With rev-vdW-DF2, we obtain for the RhF6 + Al → RhF5 + AlF reaction with all species adsorbed on Rh(111) (remark: the barrier may be too low, as DFT didn't follow the whole path) a Rh-F distance in the transition state (breaking bond) of 1.91 Å, a F-Al distance in the transition state (forming bond) of 3.45 Å, a magnitude of the transition state's imaginary frequency (rigid slab) of 48 cm-1, a net Bader charge on the adsorbate in the transition state of -0.28 e and a zero-point correction to the forward barrier of -0.03 eV.